Simulation summary

At the HSE06 (partly with r2SCAN force constants) + T-matrix and Boltzmann transport level, the Pt_Si defect in 4H-SiC [P63mc, no. 186] (4H, hexagonal silicon site, +2 charge state, defect density 1e20 cm⁻³, electron-phonon scattering neglected, isotropic average) (remark: the same calculation in r2SCAN missed its lab check on dopants that give free carriers; the defect's scattering is probably a little low; from a small supercell, whose images affect the defect strongly) shows a lattice thermal conductivity κL at 300 K including only the force-constant perturbation of the defect of 319 W/m·K.